r2SCAN+rVV10 gives the W monomer on Al(111) with a quarter of the first-layer atoms replaced by Zn (remark: a lower site may have been missed; the adatom is metastable, as it's lower once it enters or rearranges the surface; the adatom is partly embedded, or the surface buckles under it; functionals disagree on its spin; the added element's arrangement is assumed) a shortest distance to an Zn atom at the most stable adsorption site of 2.42 Å, a perpendicular height over the clean surface's highest atom, in the most favorable site of 1.28 Å and an adatom local spin magnetic moment, magnitude, by Hirshfeld analysis at the energetically most favorable site of 1.08 Bohr magnetons.
r2SCAN+rVV10 gives a single Au adatom on bare wurtzite ZnO(10-10) a shortest distance to an Zn atom at the transition state of the lowest-barrier hop of 2.57 Å, an adatom height at the transition state of the easiest hop, relative to the clean surface's outermost atom of 1.49 Å, a Bader charge at the saddle point for the most favorable hop of -0.06 e and a size of the adatom's Hirshfeld spin moment at the activated state of the easiest hop of 0.50 Bohr magnetons.